First-principles data

## vacancy-compensated HfO2:La (space group Pca21, 6.25 at.% La on a cation basis, 1.56% of O sites empty, dopants filling neighboring cation planes ⊥ c in turn), fully relaxed Hf30La2O63 supercell, single-domain, x_1 along the long axis and x_3 along P, with P referenced to fluorite
r2SCAN results
remark: not checked against measurements
piezoelectric stress coefficient e33: -1.41 C/m2
piezoelectric stress coefficient e31: -1.92 C/m2
piezoelectric stress coefficient e32: -1.56 C/m2
piezoelectric stress coefficient e15: -0.32 C/m2
piezoelectric stress coefficient e24: 0.63 C/m2